First-principles data

crystal & space group & case & method & result \\
\hline
LiBaN & P4₂/mmc & keeping the LiSrN lattice & PBEsol & average DOS within approximately ±0.2 eV of the Fermi level 0.107 states/eV per atom \\
ErAuCu4 & F-43m & - & r2SCAN & V/N 14.6 Å³/atom \\